Task: estimate the MS1 result for a Ca dopant on a Mo site in 2H-molybdenum ditelluride (No. 194) (site fraction 1/8) (remark: doubtful: the moment doesn't fit the electron count, so bands are partly filled on this k-mesh).
Answer: calculated gap between filled and empty levels 0.000 eV

Q: What does HSE06 give for Sr₆NiPt (No. 149) (remark: doubtful: the average over energy may be far from the value at the Fermi level itself, and can even change the other way)?
A: The density of states within about 0.4 eV of the Fermi level is 0.546 states/eV per atom.

Q: What does r2SCAN+D3(BJ) give for a 2D form of Nb₂Sn₃S₇Se₃ (No. 8) (2 ML)?
A: The ionization energy is 5.69 eV.

Task: estimate the SevenNet-l3i5+D3(BJ) (machine-learned potential) result for a neutral Hg vacancy in Cd3HgSe4 (Pm) (32-atom cell, from the pure elements).
Answer: formation energy 1.68 eV

Task: estimate the HSE06 result for copper germanium selenide (Cu₂GeSe₃) (No. 8).
Answer: density of states within about 0.4 eV of the Fermi level 0.060 states/eV per atom

Task: estimate the v2-sregTM result for P substituting for O in Li2O (Pnma) (25% P) (remark: doubtful).
Answer: net spin moment of the cell 0.250 μB and largest spin moment on one atom 0.109 μB

Q: What does PET-MAD-S 1.6 (machine-learned potential) give for Pd5Ag4 (I4/mmm)?
A: The lowest optical phonon at the zone centre (negative if imaginary) is 97.45 cm⁻¹.

Q: What does HISS give for the (101̄0) surface of Rb₂LiCrBr₆ (No. 164) (12.6 Å thick)?
A: The electron affinity is 3.33 eV.

Task: estimate the SCAN result for a Pb dopant on a Na site in Na₂HgSe₂ (No. 139) (site fraction 1/10).
Answer: net spin moment of the cell 1 μB and largest spin moment on one atom 0.176 μB

Task: estimate the HSE06 result for the (0001) surface of Ca2RuZn6 (P-3m1) (17.4 Å film).
Answer: work function 3.59 eV

Task: estimate the r2SCAN+rVV10 result for a neutral As monovacancy (site 3 of 4) in BeAs₂ (No. 14) (48-site supercell).
Answer: net spin moment of the cell 1 μB and largest spin moment on one atom 0.250 μB

Q: What does PBEsol give for a neutral O monovacancy (next to 1 Sn and 3 Zn) in Zn₄SnGeO₈ (No. 12) (28-site supercell, all Δμ = 0 relative to the elemental phases)?
A: The formation energy is 3.57 eV.

Q: What does PBEsol give for NbPt₂ (No. 139)?
A: The elastic constant C13 is 177.2 GPa, the elastic constant C33 is 489.1 GPa, the elastic constant C44 is 97.63 GPa and the Poisson's ratio (Hill average) is 0.377.

Q: What does r2SCAN+rVV10 give for a neutral Sb monovacancy (site 2 of 2) in BiSb₂GaTe₆ (No. 8) (30-site supercell, all Δμ = 0 relative to the elemental phases) (remark: doubtful: it includes the strain energy of another functional's geometry)?
A: The formation energy is 1.81 eV.

Q: What does r2SCAN give for Zr₃NbTa₂Au₄ (No. 38)?
A: The mean distance from Zr to its 14 nearest neighbours is 3.118 Å.

Task: estimate the PBEsol result for RuZn₄ (No. 87).
Answer: elastic constant C33 158.4 GPa, elastic constant C44 101.2 GPa, Poisson's ratio (Hill average) 0.340, longitudinal speed of sound in a polycrystal 4.788 km/s, transverse speed of sound in a polycrystal 2.357 km/s and elastic Debye temperature 331.2 K

Task: estimate the r2SCAN result for a Pt dopant on a Rh site (site 1 of 2) in Ti₂CrRh₂CoAl₂ (No. 115) (site fraction 1/8) (remark: doubtful: the average over energy may be far from the value at the Fermi level itself, and can even change the other way).
Answer: spin polarisation near the Fermi level -25.00 %

Task: estimate the r2SCAN result for the (112̄0) surface of HfNbWC₃ (No. 156) (7.9 Å thick).
Answer: work function 3.74 eV

Task: estimate the HSE06 result for a Zr dopant on a vanadium site (site 1 of 4) in CaV₄O₁₀ (No. 6) (site fraction 1/8).
Answer: density of states within about 0.4 eV of the Fermi level 0.023 states/eV per atom and largest spin moment on one atom 0.767 μB

Task: estimate the PBEsol result for a neutral Ba-on-Mg antisite in Ba3Mg2Zn (P4/mmm) (24-atom cell, from the pure elements).
Answer: formation energy 0.46 eV

Task: estimate the r2SCAN result for Cu4ZnCdSi2S4Se4 (P1).
Answer: volume 20.1 Å³ per atom

Task: estimate the SOGGA result for TaNbW2C3 (R3m).
Answer: density of states within about 0.4 eV of the Fermi level 0.445 states/eV per atom

Q: What does HSE06+D3 give for SiAsS (No. 2)?
A: The volume is 23.9 Å³ per atom.

Q: What does rev-vdW-DF2 give for the (112̄0) surface of BaPtAl₂ (No. 160) (10.9 Å thick) (remark: doubtful: it includes the strain energy of another functional's geometry)?
A: The surface energy is 0.96 J/m².